Simulation summary

Crystal & System & Functional & Remark & Energy change per molecule on reaction of the gas with the uncoated surface (negative if energy is released) [eV] \\
\hline
Ta-terminated (0001) face of θ-TaN & ordered monolayer of the carboxylic acid C7H6O2 (R-COOH → RCOO* + ½ H2, R = phenyl), molecular coverage 3.84 nm⁻², 2 per periodic cell & BEEF-vdW on rev-vdW-DF2 geometries & not checked against measurements; the uncoated surface has a lower, rebuilt form; a carboxylate has bent over, and binds through its carbon too; a ring has leant over, and binds through its carbons & -2.90 \\